{"formula": "TiN(111), with a full layer of NH in the places of the next N", "case": "reaction N-H* + InMe3 → N-InMe2* + CH4 (first ligand exchange), 0.93 nm² supercell", "xc": "r²SCAN+rVV10", "length of the new In-N bond in the product [Å]": 2.15}